Computed values

SrAuBi(11$\bar{2}$0) surface [No. 186], 4.8 Å film by PBEsol → valence band maximum below the vacuum level 3.81 eV
ordered Cd$_{0.5}$Hg$_{0.5}$S(10$\bar{1}$0) surface [No. 166], 7.1 Å film by PBEsol+D3(BJ) → valence band maximum below the vacuum level 5.06 eV
CrPS3Te [C2/m], sheet, 2 layers by LDA → valence band maximum below the vacuum level 5.72 eV
NaAuSe$_2$(010) surface [No. 14], 16.7 Å film by vdW-DF-cx → valence band maximum below the vacuum level 4.64 eV